Simulation summary

With ωB97M-V/SMD//B3LYP-D4, we obtain for Ge–H cleavage of GeH(GeH3)2-H by NH2O⁻ (germanium cluster model, aqueous) (extra explicit waters: 3, etchant: 1 M, mechanism: associative) (remark: this method missed its lab check; the change with temperature is unreliable; ωB97M-V's barriers for Ge and SiGe are far above those from measured etch rates) a Gibbs energy barrier at 80 °C (largest rise from the reactants or any minimum reached first) of 130.7 kJ/mol and a log10 of the Eyring rate per bond in s⁻¹ (80 °C, 1 mol/L of etchant) of -6.5.